Computed values

When an As substitutional on Te in cubic Hg3Te2Cl2 (I213, cubic) (1 in every 8 substituted) is calculated with DFT-r2SCAN, the net spin moment of the cell is 1 μB and the largest spin moment on one atom is 0.309 μB.